DFT results

r2SCAN meta-GGA predicts that an O atom (bonded to 2 In and 1 Ga at 1.87 to 2.21 Å) in amorphous indium gallium zinc oxide with an atomic ratio of In:Ga:Zn = 2:1:3 (melt-quench model no. 6, without defects) (remark: such values missed their lab check; a learned potential made the glass) has a ¹⁷O NMR quadrupolar coupling parameter C_Q of 4.94 MHz and an electric-field-gradient (EFG) asymmetry η of 0.18.